DFT results

When MgO2Zn [R-3m] is calculated with r2SCAN+rVV10, the energy relative to the Pmn21 structure is -27.49 meV/atom.
When kesterite-type Cu2S4SnZn is calculated with r2SCAN meta-GGA, the energy relative to the Pmn21 structure is -8.48 meV/atom.